Calculated properties

When tetragonal radium barium antimonide (RaBaSb) [I4/mmm] is calculated with r²SCAN+rVV10, the energy of formation is -0.99 eV/atom.
When rhombohedral B1 C1 Li2 [R3m] is calculated with r²SCAN, the energy of formation is -0.32 eV/atom.
We ran r²SCAN on CdTlPbSb [P4/nmm] and found that its energy of formation is 0.04 eV/atom.
We ran r²SCAN on tetragonal iron gold selenide (FeAuSe2) [I-42d] and found that its energy of formation is -0.18 eV/atom.
We ran optB86b-vdW on rhombohedral bismuth iridium bromide (BiIrBr6) [R3] and found that its energy of formation is -0.47 eV/atom.
When cubic platinum silicide (Pt2Si) [Fm-3m] is calculated with r²SCAN+rVV10, the energy of formation is -0.74 eV/atom. In the lab, Pt2Si (I4/mmm) shows a formation enthalpy of -213.4 kJ/mol.
We ran r²SCAN+rVV10 on trigonal potassium lead tin antimonide (K2PbSnSb2) [P3m1] and found that its energy of formation is -0.42 eV/atom.
We ran HSE on rhombohedral strontium tin nitride (SrSnN2) [R-3m] and found that its energy of formation is -0.22 eV/atom.
We ran r²SCAN on monoclinic cobalt aluminum vanadium oxide (CoAlV2O8) [Cm] and found that its energy of formation is -2.40 eV/atom.
We ran r²SCAN on hexagonal calcium rhodium beryllium silicide (CaRh6BeSi3) [P-6m2] and found that its energy of formation is -0.78 eV/atom.
When Ba3CaSb2 [Immm] is calculated with r²SCAN+rVV10, the energy of formation is -1.09 eV/atom.
When rhombohedral As3 P1 [R-3m] is calculated with r²SCAN, the energy of formation is 0.03 eV/atom.
We ran r²SCAN on rhombohedral lithium gold nitride (Li7Au2N3) [R-3m] and found that its energy of formation is -0.38 eV/atom.
We ran GGA-PBEsol on Ra2AuTl [Pmma] and found that its energy of formation is -0.45 eV/atom.
When tetragonal Na1 Sb1 Te2 [I41/amd] is calculated with r²SCAN+rVV10, the energy of formation is -0.50 eV/atom.
We ran r²SCAN+rVV10 on AgTmS2 [I41md] and found that its energy of formation is -1.56 eV/atom.